Simulation summary

A two-dimensional structure of Ta2CSeTe was studied in r²SCAN+rVV10 (remark: doubtful: it includes the strain energy of another functional's geometry), where its heat of formation equals -0.69 eV atom⁻¹.